- polar orthorhombic (Pca21) HfO2 with Gd on 6.25% of the cation sites and compensating vacancies on 1.56% of the O sites, Hf30Gd2O63 SQS (one configuration), (111) film strained biaxially by +3%, collective polarization reversal, anions crossing the cation planes, Pbcm-mediated: HSE06 on r²SCAN+rVV10 geometries (remark: not checked against measurements) energy barrier for polarization reversal 207.2 meV per formula unit
- (Sr, Si)-codoped w-GaN with Sr on 8.33% and Si on 8.33% of cation sites, 0 GPa, one Ga40Sr4Si4N48 quasirandom supercell, spatially uniform +P to −P switching through P6_3/mmc: HSE06 on r²SCAN+rVV10 geometries (remark: not checked against measurements) energy barrier for polarization reversal 462.3 meV per formula unit
- polar orthorhombic (Pca21) ZrO2 with Nd on 6.25% of the cation sites and compensating vacancies on 1.56% of the O sites, Zr30Nd2O63 SQS (one configuration), (001) film strained biaxially by +2%, collective polarization reversal, anions crossing the cation planes, Pbcm-mediated: DFT-LDA (remark: not checked against measurements) energy barrier for polarization reversal 125.8 meV per formula unit, relative energy of the reversed state (initial state = 0, dopants not redistributed) 4.2 meV per formula unit, half of the polarisation reversal 2P_s along the c-axis 67.0 μC cm⁻²
- polar o-HfO2 co-doped on the cation sublattice with Sc (6.25%) and W (3.12%), zero stress, single Hf29Sc2WO64 SQS, lowest-energy unconstrained switching path found, 32 f.u. reversed: r²SCAN+rVV10 (remark: not checked against measurements) energy barrier for polarization reversal 58.3 meV per formula unit
- polar o-HfO2 co-doped on the cation sublattice with Ba (3.12%) and Mo (3.12%), zero stress, single Hf30BaMoO64 SQS, lowest-energy unconstrained switching path found, 32 f.u. reversed: r²SCAN+rVV10 (remark: not checked against measurements) energy barrier for polarization reversal 37.8 meV per formula unit
- wurtzite GaN with Li on 4.17% of the cation sites and Ti on 8.33% of the cation sites, stress-free, one quasi-random Ga42Ti4Li2N48 cell, uniform polarization reversal through the layered hexagonal structure: DFT (PBEsol) (remark: not checked against measurements) energy barrier for polarization reversal 353.3 meV per formula unit, relative energy of the reversed state (initial state = 0, dopants not redistributed) -5.0 meV per formula unit, half of the polarisation reversal 2P_s along the c-axis 131.7 μC cm⁻²
- polar orthorhombic (Pca21) ZrO2 with Mg on 3.12% of the cation sites and Nb on 6.25% of the cation sites, stress-free, one quasi-random Zr29Nb2MgO64 cell, lowest unconstrained path found for polarization reversal in 32 formula units: HSE06 on r²SCAN+rVV10 geometries (remark: not checked against measurements) energy barrier for polarization reversal 28.7 meV per formula unit
- La,Ce-codoped polar orthorhombic (Pca2_1) Hf0.5Zr0.5O2 with La on 6.25% and Ce on 3.12% of the cation sites and compensating vacancies on 1.56% of the O sites, fully relaxed, one Zr15Hf14La2CeO63 SQS, uniform switching through the tetragonal P4_2/nmc structure: HSE06 on r²SCAN+rVV10 geometries (remark: not checked against measurements; the tetragonal structure is distorted) energy barrier for polarization reversal 45.8 meV per formula unit